Simulation summary

## KRb3AuBr2Cl (Pm)
r2SCAN results
remark: doubtful
direction-averaged hole mass m_h (harmonic mean): 3.432 m_e

## K2Po (Fm-3m)
PET-MAD-S 1.6 (machine-learned potential) results
bulk modulus: 12 GPa

## ScInS3 (scandium indium sulfide), neutral sulfur vacancy (next to 2 In and 1 Sc) in a sheet, periodic cell with 20 atoms
PBEsol results
remark: doubtful
EA: 4.98 eV

## tetradymite-type Sb2SeTe2, titanium atom occupying an antimony lattice site, 1 in every 14 substituted
LDA results
remark: doubtful: it includes the strain energy of another functional's geometry
substitution energy E_sub: -1.35 eV